| formula | system | functional | remark | C_Q(¹⁷O) [MHz] |
|---|---|---|---|---|
| amorphous InGaZnO_x (In/Ga/Zn molar ratio 3/1/2) | O atom (bonded to 4 In and 1 Zn; to 3 In and 1 Zn without the defect; 3.89 Å from the defect) at an O vacancy holding one H (charge +1; as H on metal; the missing O was bonded to 3 In and 1 Ga; nearest metals In at 2.0 Å, In at 2.2 Å, In at 2.3 Å, Ga at 2.8 Å and Zn at 3.2 Å) | HSE06 on r2SCAN geometries | such values missed their lab check; a learned potential made the glass; the sign means little, as η is near 1 | 1.72 |